{"formula": "GaAlP2", "sg": "P3m1", "case": "neutral P(Al) defect, pure-element reservoirs, 36-atom supercell", "xc": "r²SCAN", "ΔEf [eV]": 3.4}